Calculated properties

[PBE] Be1 P1 S3, ultrathin sheet: CBM depth below vacuum = 3.9 eV
[HSE06@PBE] MoS2, sheet, on the lattice of MoSe2: CBM depth below vacuum = 4.4 eV
[r2SCAN] ordered W0.5Mo0.5O3, ultrathin sheet, +2.4% uniaxial strain along a shortest lattice vector (remark: doubtful): CBM depth below vacuum = 7.1 eV
[PBE] Bi2 Ge1 Te4, ultrathin sheet, +1% biaxial strain in its plane (remark: doubtful): CBM depth below vacuum = 4.4 eV
[LDA] Bi1 Ge1 Sb1 Te4, ultrathin sheet, +2% biaxial strain in its plane (remark: doubtful): CBM depth below vacuum = 5.5 eV
[optB88-vdW] WMoSe4, sheet: CBM depth below vacuum = 4.0 eV
[PBE] GaS (gallium(II) sulfide), ultrathin sheet, on the lattice of GaSe: CBM depth below vacuum = 4.7 eV
[PW91] cadmium lead oxide (CdPb5O6), ultrathin sheet (remark: doubtful): CBM depth below vacuum = 2.3 eV
[PBE+D3(BJ)] Be1 C1 S1 Si1, ultrathin sheet (remark: doubtful): CBM depth below vacuum = 4.1 eV
[r2SCAN] PtSe2 (platinum diselenide), ultrathin sheet: CBM depth below vacuum = 4.4 eV
[r2SCAN] ordered W0.75Mo0.25S1.75Te0.25, ultrathin sheet, +1.2% biaxial strain in its plane (remark: doubtful): CBM depth below vacuum = 3.9 eV
[TPSS] Sb6STe8, sheet, +1.6% biaxial strain in its plane: CBM depth below vacuum = 4.5 eV
[PBE] Sc2 Se1 Te2, ultrathin sheet: CBM depth below vacuum = 4.9 eV
[HSE06] CdCl2, sheet, +1.6% biaxial strain in its plane: CBM depth below vacuum = 3.7 eV
[PBEsol] GeSb2Te4 (GST124), ultrathin sheet (remark: doubtful): CBM depth below vacuum = 4.2 eV
[PBE] In1 S1 Sb1 Te2, ultrathin sheet (remark: doubtful): CBM depth below vacuum = 5.3 eV
[HSE06] ordered Sn0.5Si0.25Ge0.25Se2, ultrathin sheet: CBM depth below vacuum = 5.6 eV
[PBEsol] Bi1 I6 Sb1, ultrathin sheet: CBM depth below vacuum = 3.9 eV
[PBEsol] zinc tin oxide (ZnSnO2), ultrathin sheet (remark: doubtful): CBM depth below vacuum = 3.1 eV
[SCAN] O1 S1 Sn2, ultrathin sheet, -1% biaxial strain in its plane (remark: doubtful): CBM depth below vacuum = 3.6 eV
[HSE06@PBE] ordered In0.5Ga0.5Se, ultrathin sheet, +1.6% uniaxial strain along a shortest lattice vector (remark: doubtful): CBM depth below vacuum = 3.9 eV
[PBE] magnesium tin oxide (MgSn2O3), ultrathin sheet: CBM depth below vacuum = 2.6 eV
[PBEsol] ZrS2 (zirconium disulfide), ultrathin sheet, +1.5% biaxial strain in its plane: CBM depth below vacuum = 5.9 eV
[BLYP] ordered ZrSSe0.5Te0.5, ultrathin sheet, +6% biaxial strain in its plane (remark: doubtful): CBM depth below vacuum = 4.6 eV
[PBEsol] Bi1 Sb3 Te6, ultrathin sheet: CBM depth below vacuum = 4.5 eV
[PBEsol] ordered W0.75Mo0.25Se2, ultrathin sheet: CBM depth below vacuum = 3.6 eV
[PBE+D4] ordered Zn0.5Hg0.5Br2, ultrathin sheet: CBM depth below vacuum = 4.8 eV
[PBEsol] F1 H6 P1 Si1, ultrathin sheet (remark: doubtful): CBM depth below vacuum = 2.4 eV
[HSE06] Bi2S3 (bismuth sulfide), ultrathin sheet, -1% biaxial strain in its plane: CBM depth below vacuum = 4.1 eV
[PBE+SOC] PbBi2Se4, sheet: CBM depth below vacuum = 5.3 eV
[r2SCAN] VCl3, sheet: CBM depth below vacuum = 6.0 eV
[PBEsol] Al1 Fe1 P2 S6, ultrathin sheet, +1.2% uniaxial strain along a shortest lattice vector: CBM depth below vacuum = 4.4 eV